Task: estimate the r2SCAN+rVV10 result for one H2O molecule in glassy In2O3 (energetically preferred site in one glass model, centered 2.3 Å from the nearest atom of the unperturbed network, closest approach H–O at 1.50 Å, guest at rest) (remark: a learned potential made the glass; for the intact gas, which may also react with the glass; the energy may include a settling of the glass).
Answer: Bader charge of the molecule -0.02 e, longest bond length in the molecule 1.039 Å, largest displacement of an atom of the glass 0.35 Å and strain energy of the glass 0.52 eV

Q: What does r2SCAN+rVV10 give for one HF molecule in glassy As2Se3 (at the TS, bottleneck of one cell, d(center–nearest atom) = 1.81 Å in the unperturbed host, guest–host d_min = 2.14 Å for H···Se) (remark: a learned potential made the glass; a lower path may be missing)?
A: The Bader charge of the molecule is -0.10 e, the bond length in the molecule is 0.961 Å, the largest displacement of an atom of the glass is 3.40 Å, the strain energy of the glass is 0.48 eV and the strain energy that stays once the gas is removed is 0.10 eV.

Task: estimate the r2SCAN+rVV10 result for one H2O molecule in amorphous GeSe2 (at one cell's bottleneck, centred 2.05 Å from the nearest atom of the undisturbed glass, closest contact H to Se 2.26 Å, at the transition state) (remark: a learned potential made the glass; a lower path may be missing).
Answer: Bader charge of the molecule -0.06 e, longest bond length in the molecule 0.975 Å, largest displacement of an atom of the glass 0.97 Å and strain energy of the glass 0.46 eV

Q: What does r2SCAN+rVV10 give for one triplet O2 molecule in glassy Y2O3 (solute at rest in its lowest-energy site in one amorphous cell, centred 2.32 Å from the nearest atom of the solute-free host, minimum solute–host separation r(O–O) = 2.40 Å) (remark: a learned potential made the glass; bonds of the glass change; the search can miss sites where the gas takes an electron or reacts; the gas is partly an ion, which semilocal DFT favours; some of the gas's spin passes to the glass)?
A: The Bader charge of the molecule is -0.60 e, the share of the free molecule's spin that stays on it is 0.69, the bond length in the molecule is 1.295 Å, the largest displacement of an atom of the glass is 0.61 Å and the strain energy of the glass is 0.51 eV.

Q: What does r2SCAN+rVV10 give for one H2 molecule in glassy WO3 (energetically preferred site in one glass model, centered 2.74 Å from the nearest atom of the unperturbed network, closest approach H–O at 2.68 Å, guest at rest) (remark: a learned potential made the glass; its cells are open ones, with large voids)?
A: The Bader charge of the molecule is 0.01 e, the bond length in the molecule is 0.749 Å, the largest displacement of an atom of the glass is 0.08 Å and the strain energy of the glass is 0.01 eV.

Q: What does r2SCAN+rVV10 give for one NO molecule in amorphous SiOCN with 11 at.% H (Si40O40N18C10H14 model) (at one cell's bottleneck, in a ring of 8 Si, 2 C, 1 N and 5 O atoms, centred 1.96 Å from the nearest atom of the undisturbed glass, closest contact N to H 2.33 Å, at the transition state) (remark: the glass is a bond-switching model; the search can miss sites where the gas takes an electron or reacts)?
A: The Bader charge of the molecule is -0.07 e, the share of the free molecule's spin that stays on it is 0.96, the bond length in the molecule is 1.170 Å, the largest displacement of an atom of the glass is 1.41 Å and the strain energy of the glass is 0.43 eV.

Task: estimate the r2SCAN+rVV10 result for one NO molecule in glassy TiSi2O6 (energetically preferred site in one glass model, centered 2.49 Å from the nearest atom of the unperturbed network, closest approach N–Ti at 2.73 Å, guest at rest) (remark: a learned potential made the glass; bonds of the glass change; the search can miss sites where the gas takes an electron or reacts; counted from a lower form of the glass).
Answer: Bader charge of the molecule 0.01 e, share of the free molecule's spin that stays on it 0.94, bond length in the molecule 1.161 Å, largest displacement of an atom of the glass 0.56 Å and strain energy of the glass 0.08 eV

Q: What does r2SCAN+rVV10 give for one HCl molecule in bond-switch-generated a-SiO2 of normal density (energetically preferred site in one glass model, centered 2.74 Å from the nearest atom of the unperturbed network, closest approach H–O at 1.74 Å, guest at rest) (remark: the glass is a bond-switching model)?
A: The Bader charge of the molecule is -0.01 e, the bond length in the molecule is 1.299 Å, the largest displacement of an atom of the glass is 0.16 Å and the strain energy of the glass is 0.08 eV.

Task: estimate the r2SCAN+rVV10 result for one H2O molecule in glassy Na2Si2O5 (at one cell's bottleneck, in a ring of 4 Na, 2 Si and 6 O atoms, centred 0.4 Å from the nearest atom of the undisturbed glass, closest contact H to O 1.60 Å, at the transition state) (remark: a learned potential made the glass; bonds of the glass change; for the intact gas, which may also react with the glass; a lower path may be missing).
Answer: Bader charge of the molecule -0.08 e, longest bond length in the molecule 0.989 Å, largest displacement of an atom of the glass 1.77 Å and strain energy of the glass 0.96 eV